DFT results

| crystal | space group | theory | result |
|---|---|---|---|
| TaWC2 | #194 | r2SCAN | crystal density 15.11 g cm⁻³; energy relative to competing phases 193 meV per atom; cohesive energy per atom 8.03 eV/atom; total DOS at the Fermi energy 0.44 per eV per atom |
| Au2P3 | C2/m | r2SCAN | crystal density 8.42 g cm⁻³; cohesive energy per atom 3.57 eV/atom; total DOS at the Fermi energy 0.02 per eV per atom |
| C4O2N4S2 | #12 | r2SCAN+D4 | crystal density 1.99 g cm⁻³; energy relative to competing phases 371 meV per atom |
| CsTaB2O6 | Amm2 | r2SCAN | crystal density 4.90 g cm⁻³; cohesive energy per atom 6.57 eV/atom |